Calculated properties

Formula, Symmetry, Case, Theory, Remark, Result, observed
CsRb3Cu2Sn2, Pm, -, HSE12s, -, calculated band-gap energy 0.00 eV, -
cubic AgCu4Sn, "F-43m, no. 216", -, PBEsol, -, volume 13.9 Å³ per atom, -
cubic VNi, "Pm-3m, no. 221", -, HSE06, -, DOS within ~0.2 eV of E_F 0.388 states/eV per atom; near-E_F spin polarization 95.05 %; maximum local spin moment 1.799 μ_B, -
Ta6WPd, I4/mmm, -, r²SCAN, -, K_0 222 GPa, -
monoclinic Cu3Al5, "C2/m, no. 12", -, r²SCAN, -, volume 13.9 Å³ per atom, -
triclinic HgGaBr4, "P-1, no. 2", +4.5% biaxial strain in the (001) plane, evGW0@PBEsol, -, calculated band-gap energy 4.48 eV, -
tetragonal GeTiO3, "P4mm, no. 99", at 8 GPa, HSE06, -, volume 11.5 Å³ per atom, -
trigonal Hf2Pd3Si4, "P-3m1, no. 164", -, PET-OMat-S (machine-learned potential), -, formation enthalpy -0.28 eV/atom, -
36H-SiC, -, +6.75% shear strain between [0001] and [11-20], PBEsol, doubtful: the result may have an error that comes from the set-up or the analysis, hole effective mass (harmonic mean over directions) 1.077 m0, "unstrained SiC (α, P63mc): hole mass = 1 m_e (weighted average)"
CoAg7, Fm-3m, -, PBEsol, not the ground state, K_0 122 GPa, -
hexagonal Hf2OsAl3, "P6_3/mmc, no. 194", -, AM05, -, volume 16.4 Å³ per atom, -
Sr2CoAsO6, I4/m, -, PBEsol+DMFT, not the ground state, calculated band-gap energy 3.06 eV, -
ZnCl2, -, sheet, PBEsol+U, -, electron affinity (EA) 2.82 eV, -
tetragonal Au2InSn, "P4/mmm, no. 123", on the lattice of Au2AgSn, LDA, doubtful, average v_F 8.907 10⁵ m/s, -
Sn5Pb4Si3, P3m1, +3% biaxial strain in the (11-20) plane, r²SCAN, -, volume 34.5 Å³ per atom, -
orthorhombic ScGeTe4, "Cmc2_1, no. 36", at 1.5 GPa, vdW-DF-cx, -, DOS within ~0.4 eV of E_F 0.412 states/eV per atom, -